DFT results

Formula; Symmetry; Case; Theory; Remark; Result
MgZn5S3Te3; P3m1, #156; Sb-for-S substitution (Sb_S) (site 1 of 3), substitution level 1/9; PET-MAD-S 1.6+D3(BJ) (machine-learned potential); -; substitutional energy 2.35 eV
pyrite-type MgTe2; Pa-3; -; HSE06@PBE; -; theoretical VBM–CBM gap 1.81 eV
Ta2NbRu2Cu; -; (110) film, about 8 Å thick; hybrid DFT (HSE06); -; theoretical VBM–CBM gap 0.00 eV
Ta3WMo2; P4/mmm; (110) surface, 9.0 Å film; GAM; doubtful: it includes the strain energy of another functional's geometry; surface energy 3.33 J/m²
In5NP2Sb2; Cm, #8; -; DFT-LDA; -; DOS within ~0.4 eV of EF 0.125 states/eV per atom
Pd5Bi2; P-1, #2; neutral Pd vacancy defect (Vac_Pd) (site 3 of 4), 28-site supercell; hybrid DFT (HSE06); -; DOS within ~0.4 eV of EF 0.366 states/eV per atom
NbIrNiZn; I-4m2, #119; Co-for-Ni substitution (Co_Ni), substitution level 1/8; DFT (PBEsol); doubtful: the average over energy may be far from the value at the Fermi level itself, and can even change the other way; DOS within ~0.4 eV of EF 0.523 states/eV per atom
BaSrZrTiO6; F-43m, #216; -; rigid-ion Morse (force field); -; θD^el 556.8 K